First-principles data

| Formula | Method | Remark | p-type Schottky barrier [eV] |
|---|---|---|---|
| largely disordered HfRu on amorphous HfO2 with 7 O/nm² between them | r²SCAN with HSE06 band edges | a learned potential made the glass; doubtful | 3.941 |